- Cd3 Pd1 Rb1 (space group Imma): r2SCAN+rVV10 magnetization M 0.00 μB per atom